DFT results

Calculations on trigonal CoPd$_3$Ge$_2$ (space group P3m1) (with the lattice vectors of CoNi$_3$Ge$_2$) with r2SCAN yield a theoretical band gap of 0.00 eV.
Calculations on tetragonal Ni$_5$GaP (space group P4/mmm) ((100)-plane biaxial strain: -1.6%) with HSE12 yield a theoretical band gap of 0.00 eV.
With LDA, we obtain for monoclinic Ga$_5$AlP$_2$Sb$_4$ (space group C2) ((001)-plane biaxial strain: -2.4%) a theoretical band gap of 0.44 eV.
With BEEF-vdW, we obtain for VNb2WSe8 (space group Pmm2) a theoretical band gap of 0.00 eV.
Calculations on tetragonal YCdAsO (space group P4/nmm) (with the lattice vectors of YZnAsO) with LDA yield a theoretical band gap of 1.08 eV.
With PBEsol, we obtain for cubic V$_4$SiSe$_8$ (space group F-43m) a theoretical band gap of 0.00 eV.
Calculations on InBPSb (space group P3m1) (-1.2% uniaxial strain along [1-100]) with HSE06 yield a theoretical band gap of 0.69 eV.
Calculations on θ-Al$_2$O$_3$ (space group C2/m) (+2.4% [100] uniaxial strain) with r2SCAN yield a theoretical band gap of 5.49 eV. Experiment gives unstrained Al2O3 (θ, C2/m) a band gap of 7.4 eV.
With evGW0@r2SCAN, we obtain for trigonal HgCl$_2$ (space group P-3m1) a theoretical band gap of 4.00 eV. Experimentally, HgCl2 (Pnma) has a band gap of 4.4 eV.
Calculations on tetragonal CdSiP$_2$ (space group I-42d) with r2SCAN0+SOC yield a theoretical band gap of 2.80 eV. In experiments on CdSiP2 (I-42d), the band gap is 2.1 eV (single crystal).
With HSE06, we obtain for orthorhombic SrLaLiSTe$_2$ (space group Cmcm) a theoretical band gap of 1.68 eV.
With PBEsol, we obtain for Cd7O3Te4 (space group R3m) a theoretical band gap of 0.00 eV.